## Cl occupying the oxygen site in a-InGaZnO$_4$ cooled from the melt at 270 K/ps
r2SCAN results
remark: a learned potential made the glass; not checked against measurements
O vacancy filling energy standard deviation across sites (½Cl$_2$ as the source, initial charge 0, final charge +1, Fermi energy at the CBM): 0.63 eV
O vacancy filling energy standard deviation across sites (½Cl$_2$ as the source, initial charge +2, final charge +1, Fermi energy at the CBM): 1.09 eV

## substitutional Cl on the O site in amorphous In-Ga-O (In:Ga = 1:1)
r2SCAN results
remark: a learned potential made the glass; not checked against measurements
O vacancy filling energy standard deviation across sites (½Cl$_2$ as the source, initial charge +2, final charge +1, Fermi energy at the CBM): 0.64 eV

## substitutional Cl on the O site in amorphous In-Zn-O (In:Zn = 1:5)
DD-PBE0 results
remark: a learned potential made the glass; not checked against measurements; the sites that gave a value needn't be typical
O vacancy filling energy standard deviation across sites (½Cl$_2$ as the source, initial charge 0, final charge +1, Fermi energy at the CBM): 0.29 eV
O vacancy filling energy standard deviation across sites (½Cl$_2$ as the source, initial charge +2, final charge +1, Fermi energy at the CBM): 0.39 eV

## substitutional N on the O site in amorphous Ga-Zn-O (Ga:Zn = 1:1)
r2SCAN results
remark: a learned potential made the glass; not checked against measurements, and a related check on crystals missed
O vacancy filling energy standard deviation across sites (½N$_2$ as the source, initial charge 0, final charge -1, Fermi energy at the CBM): 0.56 eV
O vacancy filling energy standard deviation across sites (½N$_2$ as the source, initial charge +2, final charge -1, Fermi energy at the CBM): 0.76 eV